Computed values

compound & space group & case & functional & calculated band gap [eV] \\
\hline
Ir1 Ru1 & I4$_{1}$/amd, #141 & - & HSE06 & 0.00 \\
AuGaSe2 & P-4m2 & on the lattice of AgGaSe2 & HSE06 & 0.00 \\
Cu1 Hf1 Zn1 & P$\bar{6}$m2, #187 & - & HSE06 & 0.00 \\
C2 Nb2 Ta1 & Immm, #71 & - & SOGGA & 0.00 \\